compound, space group, functional, average electron effective mass [m_0]
Pb2Cu2ZnO2S2, "I4/mmm, No. 139", DFT (r2SCAN), 0.46